## Pb2Ge8SeS3Te6 in Cm
DFT (r2SCAN) results
volumetric mass density: 5.986 g/cm^3
nearest-neighbor distance averaged over all atoms: 2.698 Å
a-axis length: 33.81 Å
cell length b: 4.114 Å
unit-cell parameter c: 7.783 Å
interaxial angle β in the conventional cell: 97.11 deg

## LaPd2Rh2Hg in Imm2
DFT (r2SCAN) results
volumetric mass density: 11.45 g/cm^3
nearest-neighbor distance averaged over all atoms: 2.805 Å
a-axis length: 5.303 Å
cell length b: 5.380 Å
unit-cell parameter c: 7.711 Å
average nearest-neighbor distance around Pd (CN = 6): 2.696 Å

## Mg2MnI4Br2 in C2/m, No. 12
r2SCAN+rVV10 results
volumetric mass density: 4.458 g/cm^3
nearest-neighbor distance averaged over all atoms: 2.772 Å
a-axis length: 7.005 Å
cell length b: 12.11 Å
unit-cell parameter c: 6.774 Å
interaxial angle β in the conventional cell: 91.58 deg

## VCrFe4Pt18 intermetallic in I4/mmm, No. 139
DFT (PBEsol) results
remark: not the ground state
volumetric mass density: 18.45 g/cm^3
nearest-neighbor distance averaged over all atoms: 2.723 Å
a-axis length: 5.460 Å
unit-cell parameter c: 23.18 Å
average nearest-neighbor distance around V (CN = 12): 2.724 Å
average nearest-neighbor distance around Cr (CN = 12): 2.729 Å

## Mg4Zr4Pd3Pt5 in Cm
DFT (r2SCAN) results
volumetric mass density: 10.22 g/cm^3
nearest-neighbor distance averaged over all atoms: 2.690 Å
a-axis length: 18.85 Å
cell length b: 4.370 Å
unit-cell parameter c: 7.567 Å
interaxial angle β in the conventional cell: 113.7 deg

## Ti8CoRhAl6 in P1
DFT (PBEsol) results
volumetric mass density: 4.780 g/cm^3
nearest-neighbor distance averaged over all atoms: 2.614 Å
a-axis length: 5.543 Å
cell length b: 6.051 Å
unit-cell parameter c: 7.748 Å
average nearest-neighbor distance around Co (CN = 12): 2.728 Å

## KRb3Cd2Cl4Br4 in Amm2, No. 38
hybrid DFT (HSE06) results
volumetric mass density: 3.451 g/cm^3
nearest-neighbor distance averaged over all atoms: 2.895 Å
a-axis length: 7.475 Å
cell length b: 7.474 Å
unit-cell parameter c: 16.91 Å
average nearest-neighbor distance around Rb (CN = 9): 3.614 Å

## Cd2Si2AsP3 in C2, No. 5
DFT (r2SCAN) results
volumetric mass density: 4.258 g/cm^3
nearest-neighbor distance averaged over all atoms: 2.345 Å
a-axis length: 12.01 Å
cell length b: 5.730 Å
unit-cell parameter c: 5.770 Å
interaxial angle β in the conventional cell: 118.2 deg

## CaLa2Ag2Al7 intermetallic in R3m, No. 160
DFT (r2SCAN) results
volumetric mass density: 4.802 g/cm^3
nearest-neighbor distance averaged over all atoms: 2.856 Å
a-axis length: 5.668 Å
unit-cell parameter c: 26.94 Å
average nearest-neighbor distance around Ca (CN = 16): 3.384 Å
average nearest-neighbor distance around La (CN = 16): 3.422 Å

## HfTa4Sb4 in I4/m
DFT (r2SCAN) results
volumetric mass density: 11.91 g/cm^3
nearest-neighbor distance averaged over all atoms: 2.816 Å
a-axis length: 10.42 Å
unit-cell parameter c: 3.564 Å
average nearest-neighbor distance around Hf (CN = 12): 3.052 Å
average nearest-neighbor distance around Ta (CN = 12): 3.094 Å

## Mg2Y2Rh4Sn3Si in Cm, No. 8
DFT (r2SCAN) results
volumetric mass density: 7.339 g/cm^3
nearest-neighbor distance averaged over all atoms: 2.636 Å
a-axis length: 15.85 Å
cell length b: 4.368 Å
unit-cell parameter c: 7.601 Å
interaxial angle β in the conventional cell: 118.5 deg

## Y4Hf2As3P3 in Cm, No. 8
DFT (r2SCAN) results
volumetric mass density: 6.547 g/cm^3
nearest-neighbor distance averaged over all atoms: 2.755 Å
a-axis length: 20.60 Å
cell length b: 3.939 Å
unit-cell parameter c: 6.827 Å
interaxial angle β in the conventional cell: 109.3 deg

## Bi3Sb5P6Se2 in Cm, No. 8
DFT (PBEsol) results
volumetric mass density: 6.764 g/cm^3
nearest-neighbor distance averaged over all atoms: 2.695 Å
a-axis length: 14.34 Å
cell length b: 7.683 Å
unit-cell parameter c: 8.813 Å
interaxial angle β in the conventional cell: 127.0 deg

## LiCuZnHfS4 in P222, No. 16
DFT (PBEsol) results
volumetric mass density: 4.612 g/cm^3
nearest-neighbor distance averaged over all atoms: 2.322 Å
a-axis length: 5.358 Å
cell length b: 5.404 Å
unit-cell parameter c: 5.503 Å
average nearest-neighbor distance around Cu (CN = 4): 2.295 Å

## Ba2TeSeS2 in Pm, No. 6
r2SCAN+D3(BJ) results
volumetric mass density: 4.739 g/cm^3
nearest-neighbor distance averaged over all atoms: 2.659 Å
average distance between each Se atom and its closest neighbour: 2.275 Å
average distance between each Te atom and its closest neighbour: 2.487 Å

## sodium gallium selenide (NaGaSe2) in I-42d, No. 122
DFT (PBEsol) results
volumetric mass density: 3.963 g/cm^3
nearest-neighbor distance averaged over all atoms: 2.535 Å
a-axis length: 6.667 Å
unit-cell parameter c: 9.451 Å
average nearest-neighbor distance around Na (CN = 4): 2.889 Å